HfPtNi4 (F-43m), neutral nickel vacancy, 24-atom cell; HSE06; D(E) averaged from about 0.4 eV below to about 0.4 eV above EF 0.576 states/eV per atom
TaPtS2Se2 (P3m1), neutral Se vacancy (next to 3 Pt), 24-atom cell; r²SCAN+rVV10; D(E) averaged from about 0.4 eV below to about 0.4 eV above EF 0.369 states/eV per atom
ordered Ta0.5Nb0.5N (P321), carbon-for-nitrogen substitution (next to 2 Nb and 3 Ta), 1 in 18; r²SCAN; D(E) averaged from about 0.4 eV below to about 0.4 eV above EF 0.093 states/eV per atom
IrCoCu2Al6 (P3m1); LDA; D(E) averaged from about 0.4 eV below to about 0.4 eV above EF 0.285 states/eV per atom
Ca2N (R-3m); SCAN+rVV10; D(E) averaged from about 0.4 eV below to about 0.4 eV above EF 0.280 states/eV per atom
HfZr2MoN4 (P3m1); HSE06; D(E) averaged from about 0.4 eV below to about 0.4 eV above EF 0.388 states/eV per atom
ScRhCuSi2 (I-4m2); r²SCAN+rVV10; D(E) averaged from about 0.4 eV below to about 0.4 eV above EF 0.537 states/eV per atom
Fr3As (P63/mmc), neutral oxygen interstitial, 24-atom cell; r²SCAN+D4; D(E) averaged from about 0.4 eV below to about 0.4 eV above EF 1.069 states/eV per atom
Ti10AuSb5 (C2), neutral antimony vacancy (next to 2 Au and 8 Ti), 32-atom cell; r²SCAN+SOC; D(E) averaged from about 0.4 eV below to about 0.4 eV above EF 0.980 states/eV per atom
Ba2AgAu4Sb3 (C222); MS-PBEl; D(E) averaged from about 0.4 eV below to about 0.4 eV above EF 0.308 states/eV per atom
Sr2Au4ZnAl3 (C222); PBEsol; D(E) averaged from about 0.4 eV below to about 0.4 eV above EF 0.500 states/eV per atom
Mg4Au5Cu (P4/mmm), cadmium-for-magnesium substitution (8-fold site), 1 in 16; PBEsol; D(E) averaged from about 0.4 eV below to about 0.4 eV above EF 0.271 states/eV per atom
1T-NbS2, bismuth-for-sulfur substitution, 1 in 18; LDA; D(E) averaged from about 0.4 eV below to about 0.4 eV above EF 0.492 states/eV per atom
SrAgCu (I-4m2), manganese-for-copper substitution, 1 in 10; PBEsol; D(E) averaged from about 0.4 eV below to about 0.4 eV above EF 0.474 states/eV per atom; electron spin polarization in an energy window around EF -14.01 %; M_tot per cell 3.866 μB; highest spin magnetic moment among all atomic sites 3.815 μB
CsCl-type RuAl, niobium-for-aluminum substitution, 1 in 16; r²SCAN+SOC; D(E) averaged from about 0.4 eV below to about 0.4 eV above EF 0.701 states/eV per atom
ZrTi5NbN7 (Cm), oxygen-for-nitrogen substitution (site 1 of 7), 1 in 21; PBEsol; D(E) averaged from about 0.4 eV below to about 0.4 eV above EF 0.412 states/eV per atom